Computed values

[LDA] In₄SeS₃ (#6): me* = 0.22 m_0
[PBEsol] In₂BiYO₆ (#164), +4.5% biaxial strain in the (0001) plane: me* = 0.61 m_0
[SCAN] NbTaY₃La₃O₁₄ (#1), +1.6% biaxial strain in the (001) plane, other dimensions held (remark: doubtful): me* = 1.80 m_0
[PBEsol] ZrPbLi₂Se₄ (#25) (remark: doubtful: the gap is so narrow that the bands may be inverted): me* = 0.59 m_0
[PBE] Na2YTe2F (Cmmm): me* = 0.33 m_0
[PBEsol] Zn₄S₃Te (#8): me* = 0.15 m_0
[revPBE] TaGaBa₂O₆ (#123): me* = 0.43 m_0
[PBE] Li₆NBr₃ (#87), -4.5% uniaxial strain along [100], other dimensions held: me* = 0.35 m_0
[PBEsol] Al₂InSb₃ (#156): me* = 0.16 m_0
[PBEsol] TiSiC₂ (#156), -0.5% biaxial strain in the (11-20) plane (remark: doubtful: the k-points may have missed a band edge, or a crossing of bands): me* = 0.83 m_0
[r2SCAN] W₃MoTe₈ (#44), -2.25% uniaxial strain along [001], other dimensions held (remark: doubtful): me* = 0.42 m_0
[r2SCAN+D4] Ga2SeS (P63mc): me* = 0.47 m_0
[optB88-vdW] GeSi5N8 (I-4), +1.5% biaxial strain in the (100) plane: me* = 0.70 m_0
[rev-vdW-DF2] AlScN₂ (#166), +1% biaxial strain in the (10-10) plane, other dimensions held (remark: doubtful): me* = 0.37 m_0
[vdW-DF-C09] HfZrSe4 (P-4m2): me* = 0.44 m_0
[LDA] ZrTi3O8 (P-4m2), at 16 GPa: me* = 0.52 m_0
[PBE] HfO₂ (#60): me* = 1.01 m_0
[PBEsol] Cd₅Se₂Te₃ (#8): me* = 0.05 m_0
[PBEsol] CdPb₃Se₂Te₂ (#160), +2.25% shear strain between [11-20] and [1-100] (remark: doubtful): me* = 0.18 m_0
[PBE] SnBi₂ZnO₆ (#8): me* = 0.53 m_0
[PBE+D3(BJ)] SiC (#156), +3% biaxial strain in the (10-10) plane: me* = 0.36 m_0; vs measured: unstrained SiC (phase not stated): electron mass = 0.6 m_e (mean value)
[TPSS] TiO₂ (#180): me* = 1.19 m_0; vs measured: TiO2 (anatase, I41/amd): electron mass = 1 m_e (smallest effective mass, slightly oxygen-deficient)
[LDA] Ga₆Se₅S, free-standing 2D crystal: me* = 0.18 m_0
[r2SCAN+rVV10] ZnSnO₂ (#99): me* = 0.52 m_0